We ran r²SCAN+rVV10 on polar orthorhombic (Pca21) HfO₂ with Sr on 3.12% of the cation sites and Nb on 6.25% of the cation sites (zero pressure, one Hf₂₉Nb₂SrO₆₄ SQS) and found that its effective coordination number of Nb is 6.6, its mean bond length of Nb is 2.049 Å, its effective coordination number of Hf is 6.7, its mean bond length of Hf is 2.131 Å, its effective coordination number of Sr is 6.9 and its mean bond length of Sr is 2.376 Å.
We ran r²SCAN+rVV10 on antipolar orthorhombic (Pbca) ZrO2 with Ba on 3.12% of the cation sites and Nb on 6.25% of the cation sites (stress-free, one quasi-random Zr29Nb2BaO64 cell) and found that its effective coordination number of Nb is 6.5, its mean bond length of Nb is 2.048 Å, its effective coordination number of Zr is 6.8, its mean bond length of Zr is 2.150 Å, its effective coordination number of Ba is 7.0 and its mean bond length of Ba is 2.504 Å.